Simulation summary

formula & space group & system & theory & remark & result \\
\hline
scandium trialuminide & Pm-3m, no. 221 & L1₂ structure, uniaxial deformation normal to (110) with the transverse lattice parameters held fixed & RPBE & - & true stress at 18% tensile strain 11.7 GPa; true stress at 21% tensile strain 12.2 GPa \\
zirconium(IV) oxide & Pca2_1, no. 29 & polar orthorhombic cell, lattice parameters b < c < a, [010] uniaxial tension, remaining stresses fully relaxed & RPBE & - & true stress at 1% tensile strain 2.91 GPa; true stress at 2.5% tensile strain 7.36 GPa; true stress at 5% tensile strain 14.7 GPa; true stress at 7.5% tensile strain 21.8 GPa; true stress at 8.8% tensile strain 24.9 GPa; true stress at 10% tensile strain 27.8 GPa \\
Mo5Si3 & I4/mcm & W5Si3-type structure, in tension along [001], other stresses relaxed & GGA-PBEsol & past the first instability in r2SCAN & true stress at 40% tensile strain 31.5 GPa; true stress at 42.5% tensile strain 31.1 GPa; true stress at 45% tensile strain 30.4 GPa \\
NiAl & Pm-3m & under a constant hydrostatic tension of 2 GPa, in tension along [100], other stresses relaxed, stress and strain counted from the hydrostatic state & r²SCAN & past the first instability in r2SCAN & true stress at 55% tensile strain 41.6 GPa; true stress at 57.5% tensile strain 42.1 GPa; true stress at 60% tensile strain 42.3 GPa; true stress at 62.5% tensile strain 42.1 GPa; true stress at 65% tensile strain 41.6 GPa; true stress at 67.5% tensile strain 41.0 GPa \\